When AlSe3Si (space group No. 148) is calculated with r2SCAN+rVV10, the hole effective mass in the heaviest direction is 1.05 m0, the VB1–VB2 splitting at the VBM is 0.87 eV, the minimum energy separation to the next conduction band for states near the CBM is 0.89 eV, the smallest energy separation to the next band among states near the valence band maximum is 0.56 eV and the hole effective mass averaged in the layer plane is 1.05 m0.

When Li6HfTi2N6 (space group P-3) is calculated with DFT-r2SCAN, the hole effective mass in the heaviest direction is 6.13 m0, the VB1–VB2 splitting at the VBM is 0.00 eV, the minimum energy separation to the next conduction band for states near the CBM is 0.28 eV and the smallest energy separation to the next band among states near the valence band maximum is 0.00 eV.

We ran DFT-r2SCAN on BaO3Pb2 (space group No. 166) and found that its hole effective mass in the heaviest direction is 1.20 m0, its VB1–VB2 splitting at the VBM is 0.77 eV, its minimum energy separation to the next conduction band for states near the CBM is 0.00 eV, its smallest energy separation to the next band among states near the valence band maximum is 0.69 eV, its energy separation between the CBM and the opposite-spin conduction band edge is 0.00 eV and its energy separation between the VBM and the opposite-spin valence band edge is 0.00 eV.

We ran r2SCAN+rVV10 on Br2Ge2H4O (space group No. 160) (remark: or more) and found that its hole effective mass in the heaviest direction is 50 m0.

We ran DFT-r2SCAN on T2-MgAl2C2 (space group P-3m1) and found that its hole effective mass in the heaviest direction is 1.74 m0, its VB1–VB2 splitting at the VBM is 0.46 eV, its minimum energy separation to the next conduction band for states near the CBM is 2.03 eV, its smallest energy separation to the next band among states near the valence band maximum is 0.17 eV, its energy separation between the CBM and the opposite-spin conduction band edge is 0.00 eV and its energy separation between the VBM and the opposite-spin valence band edge is 0.00 eV.

We ran DFT-r2SCAN on NaPZn (space group No. 194) and found that its hole effective mass in the heaviest direction is 5.12 m0, its VB1–VB2 splitting at the VBM is 0.00 eV, its minimum energy separation to the next conduction band for states near the CBM is 0.54 eV, its smallest energy separation to the next band among states near the valence band maximum is 0.00 eV, its energy separation between the CBM and the opposite-spin conduction band edge is 0.00 eV and its energy separation between the VBM and the opposite-spin valence band edge is 0.00 eV.

When spinel CdS4Y2 is calculated with DFT-r2SCAN, the hole effective mass in the heaviest direction is 1.09 m0, the VB1–VB2 splitting at the VBM is 0.00 eV and the complexity factor Nv*K* for holes is 4.0.

We ran DFT-r2SCAN on In2S3 (space group No. 160) and found that its hole effective mass in the heaviest direction is 3.74 m0, its VB1–VB2 splitting at the VBM is 0.09 eV, its minimum energy separation to the next conduction band for states near the CBM is 1.97 eV, its smallest energy separation to the next band among states near the valence band maximum is 0.00 eV and its mean intralayer effective mass of holes with the r²SCAN functional is 1.71 m0.

We ran DFT-PBE on FeP4 (space group No. 14) and found that its hole effective mass in the heaviest direction is 1.27 m0, its m*_DOS,h is 1.57 m0, its VB1–VB2 splitting at the VBM is 0.04 eV, its smallest energy separation to the next band among states near the valence band maximum is 0.00 eV and its n-type Nv*K* is 2.7.

When Ga2O4Sn (space group No. 40) is calculated with DFT-PBEsol, the hole effective mass in the heaviest direction is 12.1 m0, the m*_DOS,h is 6.44 m0, the VB1–VB2 splitting at the VBM is 0.46 eV and the smallest energy separation to the next band among states near the valence band maximum is 0.08 eV.

We ran DFT-r2SCAN on ordered Mg0.5Zn0.5O (space group No. 166) and found that its hole effective mass in the heaviest direction is 2.56 m0, its VB1–VB2 splitting at the VBM is 0.00 eV, its minimum energy separation to the next conduction band for states near the CBM is 3.92 eV and its smallest energy separation to the next band among states near the valence band maximum is 0.00 eV.

When RbTl4Br5 (space group P4/mmm) is calculated with r2SCAN+rVV10, the hole effective mass in the heaviest direction is 2.82 m0, the VB1–VB2 splitting at the VBM is 0.60 eV, the minimum energy separation to the next conduction band for states near the CBM is 0.81 eV and the smallest energy separation to the next band among states near the valence band maximum is 0.28 eV.

When As2Cd (space group No. 98) is calculated with r2SCAN+rVV10, the hole effective mass in the heaviest direction is 0.63 m0, the VB1–VB2 splitting at the VBM is 0.50 eV, the minimum energy separation to the next conduction band for states near the CBM is 1.91 eV, the smallest energy separation to the next band among states near the valence band maximum is 0.41 eV, the energy separation between the CBM and the opposite-spin conduction band edge is 0.00 eV and the energy separation between the VBM and the opposite-spin valence band edge is 0.00 eV. In the lab, it shows a hole mass of 0.094 m_e (tetragonal, single crystal, longitudinal, cyclotron resonance).

When Cu2O2Sr (space group No. 141) is calculated with DFT-r2SCAN, the hole effective mass in the heaviest direction is 5.21 m0, the VB1–VB2 splitting at the VBM is 0.00 eV, the minimum energy separation to the next conduction band for states near the CBM is 0.00 eV and the smallest energy separation to the next band among states near the valence band maximum is 0.00 eV.

When AsO8PSb2 (space group No. 6) is calculated with DFT-r2SCAN, the hole effective mass in the heaviest direction is 3.68 m0, the VB1–VB2 splitting at the VBM is 0.26 eV, the minimum energy separation to the next conduction band for states near the CBM is 0.69 eV, the smallest energy separation to the next band among states near the valence band maximum is 0.22 eV, the energy separation between the CBM and the opposite-spin conduction band edge is 0.00 eV and the energy separation between the VBM and the opposite-spin valence band edge is 0.00 eV.

We ran r2SCAN+rVV10 on Na2P2S6Tl2 (space group No. 12) and found that its hole effective mass in the heaviest direction is 3.54 m0, its VB1–VB2 splitting at the VBM is 0.47 eV, its minimum same-k energy spacing from the lowest conduction band to the next near the conduction band minimum is 0.95 eV and its smallest energy separation to the next band among states near the valence band maximum is 0.15 eV.